| Compound | Symmetry | Functional | Calculated band-gap energy [eV] |
|---|---|---|---|
| Na2LiBiO4 | Fmmm | WC | 0.90 |
| cubic Br6Cs2LaNa | - | DFT (r2SCAN) | 4.59 |